{"compound": "loss of H from Ir(acac)(CO)2* to give Ir(CH3C(O)CC(CH3)O)(CO)2* and H* on Ir(111) precovered by Zn at 15.5 per nm²", "system": "1.61 nm² cell, acac: acetylacetonate", "method": "RPBE//rev-vdW-DF2", "transition-state energy referenced to the vapor-phase reactant [eV]": 4.20}
{"compound": "reaction N2H4* → 2 NH2* on Ru(10-15) precovered with 1.2 dmpd per nm²", "system": "1.69 nm² cell, dmpd: 2,4-dimethylpentadienyl", "method": "optB88-vdW//rev-vdW-DF2", "remark": "the same calculation in rev-vdW-DF2 missed its lab check on clean surfaces' barriers; any barrier to entering the layer is left out", "transition-state energy referenced to the vapor-phase reactant [eV]": -1.35}
{"compound": "NiSi(010) surface step CH3F(ad) → CH3(ad) + F(ad) (Ni/Si-terminated, cell edges b < a < c)", "method": "RPBE//rev-vdW-DF2", "remark": "a structure isn't fully relaxed", "transition-state energy referenced to the vapor-phase reactant [eV]": 0.80}
{"compound": "the reaction (CH3)3CNH2* → CH3C(CH2)(CH3)NH2* + H* on Mo(110) precovered with 10.7 F per nm²", "system": "1.12 nm² cell", "method": "RPBE//rev-vdW-DF2", "remark": "the layer has a lower arrangement that the search missed; the layer rearranges into a higher form than its reference, and a lower one may exist; any barrier to entering the layer is left out", "transition-state energy referenced to the vapor-phase reactant [eV]": 0.87}
{"compound": "Cl loss from adsorbed AlCl3 to give AlCl2* and Cl* on Al/Ir-terminated IrAl(110) with 3.9 atoms/nm² of predeposited Al", "system": "slab cell with a surface area of 1.02 nm²", "method": "RPBE//rev-vdW-DF2", "transition-state energy referenced to the vapor-phase reactant [eV]": -0.89}
{"compound": "loss of CO from adsorbed Co(CO)4, giving Co(CO)3* and CO*, on Si-terminated CoSi2(111) already carrying 5.4 CH3 per nm²", "system": "slab cell with a surface area of 1.12 nm²", "method": "RPBE//rev-vdW-DF2", "remark": "the surface itself rearranges; any barrier to entering the layer is left out; only an estimate, as no saddle converged", "transition-state energy referenced to the vapor-phase reactant [eV]": 0.17}
{"compound": "loss of CH3 from adsorbed Al(CH3)2Cl, giving Al(CH3)Cl* and CH3*, on Al-terminated RuAl(100) already carrying 1.9 PF3 per nm²", "system": "slab cell with a surface area of 1.07 nm²", "method": "RPBE//rev-vdW-DF2", "remark": "the surface itself rearranges", "transition-state energy referenced to the vapor-phase reactant [eV]": -0.17, "ΔΔE_TS (covered − clean, each vs. gas phase) [eV]": -0.08}
{"compound": "reaction SiHCl3* → SiHCl2* + Cl* on Si-terminated Mo3Si(110) precovered with 3.0 CO per nm²", "system": "slab cell with a surface area of 1.35 nm²", "method": "RPBE//rev-vdW-DF2", "remark": "any barrier to entering the layer is left out; DFT didn't follow the whole path", "transition-state energy referenced to the vapor-phase reactant [eV]": 0.50}
{"compound": "the reaction Ni(iPr-dad)2* → Ni(iPr-dad)* + iPr-dad* on Al/Ni-terminated NiAl(110) precovered with 0.6 iPr-dad per nm²", "system": "1.64 nm² cell, iPr-dad: 1,4-diisopropyl-1,4-diazabutadiene", "method": "optB88-vdW//rev-vdW-DF2", "remark": "the same calculation in rev-vdW-DF2 missed its lab check on clean surfaces' barriers; the path may rise further; any barrier to entering the layer is left out; only an estimate, as no saddle converged", "transition-state energy referenced to the vapor-phase reactant [eV]": -0.34}
{"compound": "decomposition of AlI3* to AlI2* + I* over Al/Rh-terminated RhAl(110) in the presence of preadsorbed atomic fluorine (11.9 atoms/nm²)", "system": "slab cell with a surface area of 1.01 nm²", "method": "optB88-vdW//rev-vdW-DF2", "remark": "the same calculation in rev-vdW-DF2 missed its lab check on clean surfaces' barriers; the layer has a lower arrangement that the search missed; the saddle has no imaginary mode on a rigid slab; the surface itself rearranges; counts from the reactant's rearranged layer; may include a further rebuilding of the surface; any barrier to entering the layer is left out", "transition-state energy referenced to the vapor-phase reactant [eV]": -2.54}
{"compound": "reaction Rh(hfac)(CO)2* → Rh(CO)2* + hfac* on Rh(111) precovered with 2.5 I per nm²", "system": "1.57 nm² cell, hfac: hexafluoroacetylacetonate", "method": "RPBE//rev-vdW-DF2", "remark": "the barrier may be too high, as the path starts above the reactants' lowest state", "transition-state energy referenced to the vapor-phase reactant [eV]": 0.88}
{"compound": "reaction AlH(CH3)2* → Al(CH3)2* + H* on Al-terminated γ-TiAl(110) precovered with 7.3 I per nm²", "system": "slab cell with a surface area of 1.37 nm²", "method": "RPBE//rev-vdW-DF2", "remark": "the layer has a lower arrangement that the search missed; the surface itself rearranges; counts from the reactant's rearranged layer; the search may have missed a lower arrangement of the layer; may include a further rebuilding of the surface; the barrier may be too low, as DFT didn't follow the whole path; any barrier to entering the layer is left out", "transition-state energy referenced to the vapor-phase reactant [eV]": 0.20}